At the DFT (r2SCAN) level, the Σ15 (5-12)[11-2] symmetric tilt grain boundary in fluorite NiSi2 shows a smallest distance between two Ni atoms of 2.44 Å, a min. Ni-Si interatomic distance, d$_{min}$ of 2.20 Å and a smallest distance between two Si atoms of 2.37 Å.
According to DFT-PBEsol, nickel (Fm$\bar{3}$m, no. 225) (fully relaxed (001)[100] shear deformation) has a shortest Ni–Ni bond length at peak stress among bonds present in the unstrained crystal of 2.37 Å and a max. Ni-Ni interatomic distance at max. stress (zero-strain neighbor list) of 2.67 Å.
At the DFT (r2SCAN) level, the (103) twin grain boundary in MnP-structured NiSi (remark: a lower structure may exist) shows a smallest distance between two Ni atoms of 2.53 Å, a min. Ni-Si interatomic distance, d$_{min}$ of 2.22 Å and a smallest distance between two Si atoms of 2.33 Å.
At the rev-vdW-DF2 level, cubic tetranickel nitride shows a d$_{min}$(Ni-Ni) of 2.623 Å and a closest N-Ni contact of 1.855 Å.
At the rev-vdW-DF2 level, Ni3P (I-4) shows a d$_{min}$(Ni-Ni) of 2.422 Å and a closest Ni-P contact of 2.208 Å.
According to DFT (r2SCAN), nickel monoaluminide (Pm$\bar{3}$m, no. 221) (under [100] uniaxial compressive stress) (remark: past the first instability in r2SCAN) has a shortest Ni–Ni bond length at peak stress among bonds present in the unstrained crystal of 2 Å, a max. Ni-Ni interatomic distance at max. stress (zero-strain neighbor list) of 3.22 Å, a shortest Al–Al bond length at peak stress among bonds present in the unstrained crystal of 2 Å, a max. Al-Al interatomic distance at max. stress (zero-strain neighbor list) of 3.22 Å, a minimum Ni–Al distance at maximum stress among atoms that are neighbors in the unstrained crystal of 2.49 Å and a longest Ni-Al distance at maximum stress among pairs that are neighbours in the undeformed lattice of 2.49 Å.